Computed values

Mg2SnBr6 in C2/m, no. 12
functional: PET-MAD-S 1.6+D3(BJ) (machine-learned potential)
remark: without LO-TO splitting
highest zone-center phonon: 283 cm-1

MgSn5O6 in Cm, no. 8
functional: PBE+D3(BJ)
remark: without LO-TO splitting
highest zone-center phonon: 561 cm-1

MgZnCl4 in C2/m, no. 12
functional: SevenNet-0+D3(BJ) (machine-learned potential)
remark: without LO-TO splitting
highest zone-center phonon: 277 cm-1

Fe5Co4Ni in P4/mmm, no. 123
functional: PET-OMat-S (machine-learned potential)
remark: without LO-TO splitting
highest zone-center phonon: 268 cm-1

YSc2In3N6 in C2/m, no. 12
functional: MACE-MPA-0+D3(BJ) (machine-learned potential)
remark: without LO-TO splitting
highest zone-center phonon: 514 cm-1

Hf2TiC3 in P-3m1
functional: PET-MAD-S 1.6 (machine-learned potential)
remark: without LO-TO splitting
highest zone-center phonon: 681 cm-1

CoPdNi2 in C2/m, no. 12
functional: EAM (force field)
remark: without LO-TO splitting
highest zone-center phonon: 284 cm-1

Hf2PS2Cl in Pm, no. 6
functional: PBE+D3(BJ)
remark: without LO-TO splitting
highest zone-center phonon: 334 cm-1

In3Al2As4Sb in Cm, no. 8
functional: GGA-PBEsol
remark: without LO-TO splitting
highest zone-center phonon: 343 cm-1

InGa2Al2P5 in R3m, no. 160
functional: GGA-PBEsol
remark: without LO-TO splitting
highest zone-center phonon: 460 cm-1

MgCdCl4 in P2/c, no. 13
functional: MACE-MPA-0+D3(BJ) (machine-learned potential)
remark: without LO-TO splitting
highest zone-center phonon: 297 cm-1

MgZnSe2 in R3m, no. 160
functional: PBE+D3
remark: without LO-TO splitting
highest zone-center phonon: 313 cm-1

IrPtO4 in P-421m
functional: MACE-MPA-0 (machine-learned potential)
remark: without LO-TO splitting
highest zone-center phonon: 631 cm-1

Ni2Ge3 in P-3m1, no. 164
functional: GGA-PBE
remark: without LO-TO splitting
highest zone-center phonon: 190 cm-1

FeCoAs2 in Pmn2_1, no. 31
functional: GGA-PBEsol
remark: without LO-TO splitting
highest zone-center phonon: 337 cm-1

Co3Au in Pm-3m, no. 221
functional: GGA-PBEsol
remark: without LO-TO splitting
highest zone-center phonon: 238 cm-1

CdSnTe3 in R3m, no. 160
functional: MACE-MPA-0 (machine-learned potential)
remark: without LO-TO splitting
highest zone-center phonon: 116 cm-1

Sc4InN5 in C2/m, no. 12
functional: PET-MAD-S 1.6+D3(BJ) (machine-learned potential)
remark: without LO-TO splitting
highest zone-center phonon: 608 cm-1

MgCd2ZnS4 in P3m1
functional: GGA-PBEsol
remark: without LO-TO splitting
highest zone-center phonon: 369 cm-1

LaY3P4 in I4/mmm
functional: MACE-MPA-0 (machine-learned potential)
remark: without LO-TO splitting
highest zone-center phonon: 269 cm-1

Ru2GaP in P2_1, no. 4
functional: GGA-PBEsol
remark: without LO-TO splitting
highest zone-center phonon: 441 cm-1

AgCuAl3 in P3m1, no. 156
functional: GGA-PBEsol
remark: without LO-TO splitting
highest zone-center phonon: 336 cm-1

In5P3Sb2 in Imm2, no. 44
functional: GGA-PBEsol
remark: without LO-TO splitting
highest zone-center phonon: 322 cm-1

HfTiN in Cmmm
functional: MACE-MPA-0 (machine-learned potential)
remark: without LO-TO splitting
highest zone-center phonon: 568 cm-1